Simulation summary

Task: estimate the r2SCAN result for D022 Al3Hf(112) with a flat, clean surface (primitive surface cell) (remark: not checked against measurements).
Answer: probability of electron reflection into another band 0.21

Q: What does r2SCAN give for MnP-type IrSi(100), Si termination, smooth bare surface (cut with its top layer 0.76 Å above the next (Si) layer, primitive surface cell) (remark: not checked against measurements)?
A: The probability of electron reflection into another band is 0.34.

Q: What does r2SCAN give for FeB-type TiSi(100), Si termination, smooth bare surface (cut with its top layer 0.57 Å above the next (Si) layer, primitive surface cell) (remark: not checked against measurements)?
A: The probability of electron reflection into another band is 0.24.

Q: What does r2SCAN give for Al-terminated L12 Al3Sc(110) with a flat, clean surface (primitive surface cell) (remark: not checked against measurements)?
A: The probability of electron reflection into another band is 0.12.

Task: estimate the r2SCAN result for bcc W(100) with an ordered adlayer of one O atom per primitive surface cell (primitive surface cell) (remark: not checked against measurements; the bare face reconstructs in a wider cell; the layer's order was imposed; the layer has no moiré or disorder to scatter from).
Answer: probability of electron reflection into another band 0.20

Q: What does r2SCAN give for Mo-terminated A15 Mo3Al(100) with a flat, clean surface (primitive surface cell) (remark: not checked against measurements)?
A: The probability of electron reflection into another band is 0.19.

Task: estimate the r2SCAN result for clean, flat fcc Ir(110) surface (primitive surface cell) (remark: not checked against measurements).
Answer: probability of electron reflection into another band 0.25

Q: What does r2SCAN give for Si-terminated C54 TiSi2(010) with a flat, clean surface (cut with its top layer 0.62 Å above the next (Si) layer, primitive surface cell, with a the shortest axis and c the longest) (remark: not checked against measurements)?
A: The probability of electron reflection into another band is 0.16.

Task: estimate the r2SCAN result for hcp Ru(11-20) with a flat, clean surface (primitive surface cell) (remark: not checked against measurements).
Answer: probability of electron reflection into another band 0.44

Q: What does r2SCAN give for Al-terminated Os2Al3-type Os2Al3(001) with a flat, clean surface (cut with its top layer 1.26 Å above the next (Os) layer, primitive surface cell) (remark: not checked against measurements)?
A: The probability of electron reflection into another band is 0.00.